Computed values

crystal  symmetry  case  functional  VBM depth below vacuum [eV]
GaTeCl  Pnnm  sheet, 3 layers  PBE+D3(BJ)  6.47